Task: estimate the HSE06 hybrid DFT result for Pt_C in diamond (C) (charge +1, spin 1/2, about C3v symmetry, nucleus: Pt with 7 C at 1.86 to 2.52 Å, part of the defect, 1.86 Å from the atom with the most spin) (remark: transition-metal guests' couplings missed their lab check; much of the isotropic part may be the PAW potential's error; the orbital term is left out, and may be large).
Answer: principal ¹⁹⁵Pt hyperfine value (smallest in size) -775 MHz, principal ¹⁹⁵Pt hyperfine value (middle in size) -775 MHz, principal ¹⁹⁵Pt hyperfine value (largest in size) 1015 MHz and core-polarization part of the isotropic ¹⁹⁵Pt hyperfine coupling -198 MHz